We ran r²SCAN on a sheet of Mo2STe3 (space group No. 12) (layer count 4) and found that its E_vac − E_VBM is 4.5 eV.

We ran GGA-PBEsol on BiCaCu(110) surface (space group No. 216) (slab thickness = 4.7 Å) and found that its E_vac − E_VBM is 3.0 eV.

When Cl2Cs2F4Se(101) surface (space group No. 87) (slab thickness = 17.4 Å) is calculated with GGA-PBEsol, the E_vac − E_VBM is 6.0 eV.

We ran GGA-PBEsol on the (100) surface of Ag2HgGeTe4 (space group I-42m) (6.3 Å film) and found that its E_vac − E_VBM is 5.1 eV.

When the Te(S) defect (site 4 of 6) in a sheet of AsS6Sb3 (sublattice concentration 1/18) is calculated with GGA-PBEsol, the E_vac − E_VBM is 5.4 eV.

When Sn2Te5(100) surface (space group No. 12) (slab thickness = 17.5 Å) is calculated with TM, the E_vac − E_VBM is 4.7 eV.

When O2Sr(100) surface (space group No. 71) (slab thickness = 10.5 Å) is calculated with HISS, the E_vac − E_VBM is 4.8 eV.

When Ge3Pt6Si(010) surface (space group No. 38) (slab thickness = 3.5 Å) is calculated with GGA-PBEsol, the E_vac − E_VBM is 5.0 eV.

We ran r²SCAN+D4 on a sheet of Ga4SSe3 (space group No. 26) (1 monolayer) (remark: doubtful) and found that its E_vac − E_VBM is 6.2 eV.

When orthorhombic perovskite InO3Y(100) surface (slab thickness = 11.6 Å) is calculated with GGA-PBEsol, the E_vac − E_VBM is 5.9 eV.

We ran MGGAC on a sheet of I2Pb (space group No. 156) (layer count 4) and found that its E_vac − E_VBM is 6.7 eV.

We ran optB88-vdW on AuNSr2(11-20) surface (space group No. 160) (slab thickness = 7.6 Å) and found that its E_vac − E_VBM is 1.3 eV.

When the (110) surface of Ti2V2GaS8 (space group Imm2) (4.8 Å film) is calculated with r²SCAN, the E_vac − E_VBM is 5.4 eV.

When CdMgSeTe(11-20) surface (space group No. 160) (slab thickness = 11.0 Å) is calculated with LDA, the E_vac − E_VBM is 5.7 eV.

We ran HSE12s on Ba2N3Ta(001) surface (space group No. 15) (slab thickness = 6.6 Å) and found that its E_vac − E_VBM is 4.0 eV.

We ran LDA on FSeY(101) surface (space group No. 129) (slab thickness = 10.1 Å) and found that its E_vac − E_VBM is 4.7 eV.

When a sheet of S5SeTe2Zr4 (space group No. 6) (layer count 2) is calculated with mBEEF (remark: doubtful), the E_vac − E_VBM is 5.6 eV.

When Cd2MgSe3(10-10) surface (space group No. 164) (slab thickness = 13.7 Å) is calculated with r²SCAN, the E_vac − E_VBM is 6.1 eV.

We ran BEEF-vdW on the (100) surface of CaAg2GeS4 (space group I222) (6.8 Å film) and found that its E_vac − E_VBM is 6.0 eV.

We ran r²SCAN on N2NbOY(010) surface (space group No. 26) (slab thickness = 6.2 Å) and found that its E_vac − E_VBM is 5.4 eV.

When Ga2PoSe4(100) surface (space group No. 87) (slab thickness = 11.3 Å) is calculated with HSE06, the E_vac − E_VBM is 6.2 eV.

We ran r²SCAN+rVV10+SOC on BaCaS2(11-20) surface (space group No. 194) (slab thickness = 8.3 Å) and found that its E_vac − E_VBM is 4.2 eV.

We ran HSE06 on a (100) film of AgZn2GaS4 (about 11 Å thick ({110} on the underlying tetragonal axes), with Te for the outermost S) and found that its E_vac − E_VBM is 5.9 eV.

We ran r²SCAN on the (11-20) surface of HfTi2SiC4 (space group P3m1) (6.7 Å film) and found that its E_vac − E_VBM is 4.1 eV.

We ran PBEsol+D3(BJ) on the (010) surface of Be2ZnTe3 (space group Cc) (18.3 Å film) and found that its E_vac − E_VBM is 5.2 eV.

When a sheet of Cd2H2O3 is calculated with HISS, the E_vac − E_VBM is 5.1 eV.

When the neutral Zr(Sn) defect in a sheet of S6SnTiZr (36-atom host supercell) is calculated with HISS, the E_vac − E_VBM is 7.4 eV.

We ran EV93 on the (010) surface of CuPdBiSe3 (space group P212121) (11.9 Å film) and found that its E_vac − E_VBM is 4.7 eV.

When GeSi3(110) surface (space group No. 122) (film thickness: 15.5 Å, termination: H) is calculated with TASK, the E_vac − E_VBM is 4.6 eV.

We ran HISS on CdPb2SnTe4(11-20) surface (space group No. 160) (slab thickness = 6.7 Å) and found that its E_vac − E_VBM is 5.1 eV.

We ran N12-SX on LaO4Ta(001) surface (space group No. 88) (slab thickness = 8.6 Å) and found that its E_vac − E_VBM is 7.8 eV.

When a sheet of CaCl4Mn (space group No. 10) (layer count 2) is calculated with rVV10, the E_vac − E_VBM is 6.6 eV.